DFT results

Formula & System & Theory & Remark & Packing density with the lowest energy per molecule (out of 3.94, 4.51 and 5.26) [molecules/nm²] \\
\hline
(100) face of bare copper & ordered monolayer of the phosphonic acid C8H19O3P (R-PO(OH)2 → RPO3* + H2, R = octyl) & r²SCAN+rVV10 on rev-vdW-DF2 geometries & this kind of calculation missed its lab check & 3.94 \\